Computed values

PBEsol predicts that the (11-20) face of trigonal tantalum vanadium nitride (TaVN) (P3m1) (thickness t = 7.5 Å) has an average DOS within approximately ±0.2 eV of the Fermi level of 0.793 states/eV per atom.

r2SCAN predicts that tetragonal intermetallic Ta2AuAl (I4/mmm) has an average DOS within approximately ±0.2 eV of the Fermi level of 0.500 states/eV per atom and an average Fermi velocity of 5.172 10⁵ m/s.

r2SCAN+SOC gives the (100) surface of Sc2Pd2Sn (P4/mbm) (11.2 Å film) an average DOS within approximately ±0.2 eV of the Fermi level of 0.499 states/eV per atom.

rev-vdW-DF2 gives the (100) surface of FePd2Ni6 (C2/m) (10.2 Å film) an average DOS within approximately ±0.2 eV of the Fermi level of 1.289 states/eV per atom, a DOS spin polarization near E_F of -77.31 % and a largest single-site spin moment (m_max) of 2.872 μB.